First-principles data

formula, system, theory, remark, ⁷¹Ga C_Q [MHz], asymmetry parameter η of the electric field gradient tensor
Ga-Zn-O in the amorphous phase (Ga:Zn at. ratio 5:1), "Ga atom (bonded to 5 O; 3.31 Å from the defect) at an O vacancy holding one H (charge -1; as H on metal; the missing O was bonded to 2 Ga and 2 Zn; nearest metals Ga at 1.4 Å, Ga at 1.7 Å, Ga at 2.1 Å, Ga at 3.0 Å and Ga at 3.6 Å)", r2SCAN, "such values missed their lab check; a learned potential made the glass; metals trap two of the electrons, and in HSE06 such forms are almost never as stable as charge +1", -30.8, 0.82